First-principles data

Compound  Functional  Spacing [Å]
Ni(111)/NaTaO3(120) interface  r²SCAN+rVV10  1.32
NiAl(110) on LaScO3(100) (orthorhombic perovskite structure)  r²SCAN+rVV10  2.10
Cr(110)/ZrSiO4(101) interface  r²SCAN+rVV10  1.95
Ta(110)/KCl(110) interface  r²SCAN+rVV10  1.98